{"formula": "amorphous InGaZnO4 (cooled at 3 K/ps)", "case": "Zn atom (neighbours O at 1.89, 1.91, 1.98 and 2.09 Å; nearest metal Zn at 2.68 Å), defect-free, quenched sample 2", "xc": "r2SCAN ΔSCF", "remark": "not checked against measurements; a learned potential made the glass", "Zn 2p core-level binding energy shift relative to the Zn average in the defect-free film [eV]": -0.47}